Calculated properties

Formula  Space group  Case  Functional  Result
Fe2Co3Ni3  R-3m  -  PBE  energy of formation 0.06 eV per atom
orthorhombic Na₄O₈SSe  F222  uniaxial [100] strain of -2.4%  r2SCAN  longest distance from Na to its first shell of neighbours 2.570 Å; mean transverse strain 0.715 %